Simulation summary

1. tetragonal TaNbAu₈Ag₂ in P4/mmm, 2:2 superlattice: GAM V/N 18 Å3/atom
2. tetragonal V₅Cu in P4/mmm: HSE V/N 13 Å3/atom
3. HgCu2SbSe4 in I-42m: PET-MAD-S 1.6 (machine-learned potential) V/N 25 Å3/atom
4. tetragonal RuSi₂ in P4/mmm: SCAN V/N 14 Å3/atom
5. Au2Cu in Cmcm: EAM (force field) (remark: doubtful: it relaxed to a cell whose proportions differ from the given one's by over 8%) V/N 15 Å3/atom